formula, system, method, density of states within about 0.2 eV of the Fermi level [states/eV per atom]
In1 Ru1 Sc1, "(10-10) slab, ~11 Å thick, indexed on the ordered crystal's axes, outermost In replaced by Si", optB88-vdW, 0.698